First-principles data

The V_{Ti}^{0} defect in cubic TiW3 (space group Fm-3m) (calculated in a cell of 32 atoms) was studied in DFT-PBEsol, where its average DOS within approximately ±0.4 eV of the Fermi level equals 0.755 states/eV per atom. Within DFT-HSE06, P substituting for C (next to 3 Hf and 3 Zr) in Hf4Zr3C2N5 (space group Cm) (1 in 6) is found to have an average DOS within approximately ±0.4 eV of the Fermi level of 0.250 states/eV per atom. The V_{O}^{0} defect in trigonal CoO6SeSr (space group P312) (calculated in a cell of 27 atoms) was studied in DFT-PBEsol, where its average DOS within approximately ±0.4 eV of the Fermi level equals 0.384 states/eV per atom, its near-EF spin polarization equals -46.50 %, its net spin magnetisation per cell equals 3 μB and its maximum atom-resolved spin moment equals 1.539 μB. The V_{Ti}^{0} defect in hexagonal Al3FeTi2 (space group P6_3/mmc) (calculated in a cell of 36 atoms) was studied in DFT-PBEsol, where its average DOS within approximately ±0.4 eV of the Fermi level equals 0.882 states/eV per atom, its net spin magnetisation per cell equals 0.000 μB and its maximum atom-resolved spin moment equals 0.000 μB. V substituting for Ta in TiTaCo5Pt (space group Pmm2) (1 in 4) was studied in r²SCAN-L, where its average DOS within approximately ±0.4 eV of the Fermi level equals 0.945 states/eV per atom. Within BEEF-vdW, the Ni_{Si}^{0} defect in tetragonal Hf2NiSi2 (space group P4/mbm) (calculated in a cell of 30 atoms) is found to have an average DOS within approximately ±0.4 eV of the Fermi level of 0.422 states/eV per atom. Within vdW-DF3-opt2, Hg substituting for Zn in Zr2Cu2Zn (space group P4/mbm) (1 in 6) is found to have an average DOS within approximately ±0.4 eV of the Fermi level of 0.922 states/eV per atom. Within DFT-PBEsol, trigonal MnNi9Pt2 (space group P-3m1) is found to have an average DOS within approximately ±0.4 eV of the Fermi level of 1.329 states/eV per atom, a near-EF spin polarization of -35.74 %, a GH of 99.87 GPa, a Young's modulus (Voigt–Reuss–Hill average) of 260.4 GPa, an elastic constant C11 of 388.8 GPa and an elastic constant C12 of 156.9 GPa. orthorhombic C2CoLa (space group Amm2) was studied in r²SCAN+rVV10, where its average DOS within approximately ±0.4 eV of the Fermi level equals 0.396 states/eV per atom. Within DFT-HSE06, the B_{i}^{0} defect in tetragonal Ga5ScZn (space group P4/mmm) (calculated in a cell of 28 atoms) is found to have an average DOS within approximately ±0.4 eV of the Fermi level of 0.295 states/eV per atom. orthorhombic platinum monosilicide was studied in optB86b-vdW, where its average DOS within approximately ±0.4 eV of the Fermi level equals 0.247 states/eV per atom. Within SCAN+rVV10, tetragonal Cu3Ga4GeSr2 (space group P-4m2) is found to have an average DOS within approximately ±0.4 eV of the Fermi level of 0.375 states/eV per atom. The Si_{Sn} defect (site 2 of 3) in rhombohedral Ge11Sn3 (space group R3m) (1 out of 9) was studied in DFT-PBEsol, where its average DOS within approximately ±0.4 eV of the Fermi level equals 0.070 states/eV per atom. Within DFT-HSE06, the Ni_{W}^{0} defect in tetragonal CoNi2W (space group I-4m2) (calculated in a cell of 32 atoms) is found to have an average DOS within approximately ±0.4 eV of the Fermi level of 0.501 states/eV per atom. The V_{In}^{0} defect in orthorhombic In2IrO6 (space group Pnnm) (calculated in a cell of 36 atoms) was studied in DFT-HSE06 (remark: doubtful: the run may have ended in a false, metastable or unconverged electronic or spin state), where its average DOS within approximately ±0.4 eV of the Fermi level equals 0.133 states/eV per atom. Within DFT-PBEsol, the V_{Si}^{0} defect (5-fold site) in tetragonal IrPtSi2Y (space group P4/nmm) (calculated in a cell of 40 atoms) is found to have an average DOS within approximately ±0.4 eV of the Fermi level of 0.368 states/eV per atom. Within DFT-r2SCAN, the Al_{Ge} defect in orthorhombic FeGaGe (space group Fddd) (1 out of 12) is found to have an average DOS within approximately ±0.4 eV of the Fermi level of 0.444 states/eV per atom, a near-EF spin polarization of -17.37 %, a net spin magnetisation per cell of 17.8 μB and a maximum atom-resolved spin moment of 1.843 μB. The Ga_{Si} defect in orthorhombic CoFeSi (space group Pnma) (25% Ga-doped) was studied in SCAN+rVV10, where its average DOS within approximately ±0.4 eV of the Fermi level equals 0.626 states/eV per atom, its near-EF spin polarization equals -43.10 %, its net spin magnetisation per cell equals 12.7 μB and its maximum atom-resolved spin moment equals 2.629 μB. rhombohedral Hf3N4Zr (space group R3m) was studied in DFT-PBEsol, where its average DOS within approximately ±0.4 eV of the Fermi level equals 0.337 states/eV per atom. Within DFT-HSE06, Cd substituting for In in BaMgPt2In (space group I-4m2) (1 in 5) is found to have an average DOS within approximately ±0.4 eV of the Fermi level of 0.394 states/eV per atom. Within DFT-r2SCAN, P substituting for Se (site 1 of 3) in Sc4SSe5 (space group C2/m) (1 in 15) is found to have an average DOS within approximately ±0.4 eV of the Fermi level of 0.181 states/eV per atom. Within r²SCAN+SOC, the Au_{Ag} defect (next to 11 Ag and 1 Al) in monoclinic Ag6Al (space group C2/m) (1 out of 24) is found to have an average DOS within approximately ±0.4 eV of the Fermi level of 0.261 states/eV per atom. The Mo_{Fe} defect (8-fold site) in tetragonal Fe4Ti3V (space group P4/mmm) (1 out of 16) was studied in DFT-r2SCAN (remark: doubtful), where its average DOS within approximately ±0.4 eV of the Fermi level equals 0.664 states/eV per atom, its near-EF spin polarization equals -10.31 %, its net spin magnetisation per cell equals 8.905 μB and its maximum atom-resolved spin moment equals 2.317 μB. The Ga_{Zn} defect (6-fold site) in hexagonal TaZn2 (space group P6_3/mmc) (4.17% Ga-doped) was studied in HSE12 (remark: doubtful: the average over energy may be far from the value at the Fermi level itself, and can even change the other way), where its average DOS within approximately ±0.4 eV of the Fermi level equals 0.289 states/eV per atom.